DFT results

We ran r2SCAN+rVV10 on the Mg(101̄0) (P6₃/mmc)/LaZn(110) (Pm3̄m) interface and found that its work of separation is 1.72 J/m², its shortest distance across is 2.70 Å and its contact potential is 0.488 eV.
We ran r2SCAN+rVV10 on the HfO₂(010) (Pbca)/ZrO₂(001) (P4₂/nmc) interface and found that its work of separation is 3.68 J/m², its shortest distance across is 2.00 Å and its interface dipole is 0.0411 eV.
We ran r2SCAN with HSE06 band edges on PtGa2 on CdTe(001) (remark: this method failed a lab check: a barrier's change between two contacts on one III–V crystal; this method failed a lab check: a barrier's change between two nitrides or other such compounds on Si or Ge) and found that its electron barrier is 0.457 eV and its hole barrier is 0.786 eV.
We ran r2SCAN+rVV10 on F-43m BeTe(110) on I4/mmm Bi2O2Se(103) and found that its work of separation is 0.658 J/m², its shortest distance across is 1.53 Å and its interface dipole is 0.912 eV.
When Fddd TiSi2(111) on P-4m2 CdZnTe2(100) [zincblende (110)] is calculated with r2SCAN+rVV10 with HSE06 band edges (remark: this method failed a lab check: a barrier's change between two metals on one substrate), the electron barrier is 0.838 eV and the hole barrier is 0.692 eV.
When CF on HfS3 is calculated with r2SCAN+rVV10 with HSE06 band edges (remark: this method failed a lab check: barrier for holes), the hole barrier from the lower sheet into the upper is 2.49 eV.
When a PtO₂(010) (Pnnm)/BN(0001) (P6₃/mmc) stack is calculated with r2SCAN+rVV10 with HSE06 band edges, the valence offset (film less substrate) is -0.612 eV and the conduction offset (film less substrate) is -4.02 eV.
We ran r2SCAN+rVV10 with HSE06 band edges on a LaOBr(001) (P4/nmm)/Ge(100) (Fd3̄m) stack and found that its valence offset (film less substrate) is -2.39 eV and its conduction offset (film less substrate) is 1.97 eV.
When InGa2N3 (Cmc21) is calculated with r²SCAN, the net moment is 0.00 μB per atom.
We ran r2SCAN+rVV10 on Fm-3m Pt(111) on Pm-3m TmMg(100), fit 2 and found that its work of separation is 5.03 J/m², its shortest distance across is 2.57 Å and its contact potential is 2.74 eV.
When the Nb(100) (Im3̄m)/BaTe₂(112) (I4/mcm) interface is calculated with r2SCAN+rVV10, the shortest distance across is 2.83 Å and the interface dipole is -0.447 eV.
When the Cs₂S(001) (Pnma)/InP(100) (F4̄3m) interface is calculated with r2SCAN+rVV10, the work of separation is 0.616 J/m², the shortest distance across is 2.45 Å and the interface dipole is -1.70 eV.
We ran r2SCAN+rVV10 on the Au(100) (Fm3̄m)/Mg₂NF(001) (I4₁/amd) interface and found that its shortest distance across is 2.39 Å and its interface dipole is 1.76 eV.
When the K(110) (Im3̄m)/TiSi₂(021) (Cmcm) interface is calculated with r2SCAN+rVV10, the work of separation is 1.10 J/m², the shortest distance across is 3.28 Å and the contact potential is -2.48 eV.
We ran r2SCAN+rVV10 with HSE06 band edges on a vertical InSe/HfS₂ heterostructure of monolayers and found that its electron barrier from the lower sheet into the upper is 0.771 eV.
We ran r2SCAN+rVV10 on a vertical MgI₂/phosphorene heterostructure of monolayers and found that its binding energy is 12.7 meV/Å², its spacing is 3.73 Å and its interface dipole is -0.120 eV.